Computed values

DFT-r2SCAN run on rhombohedral Mo2V2Nb in #166 finished: ρλ along the worst axis = 9.13 ×10⁻¹⁶ Ω m²